DFT results

optB88-vdW//rev-vdW-DF2 gives the reaction N2H4* + Cl* → NH2NH* + HCl* on Mo(110) (remark: not checked against measurements) a reaction energy (each species adsorbed separately) of 1.22 eV.
r2SCAN+rVV10 gives the reaction Ru(EtCp)2 → C14H17Ru* + H* (by C-H scission; Ru(EtCp)2 = bis(ethylcyclopentadienyl)ruthenium) at a full inhibitor layer of 1,2,4-triazole (bound by triazole → C2H3N3*; 3.8 per nm²) on clean Ru(0001) surface (1.57 nm² cell) (remark: not checked against measurements; the inhibitors move aside, over an unknown barrier) a reaction energy (from the separated reactants to the adsorbed products) of -0.38 eV.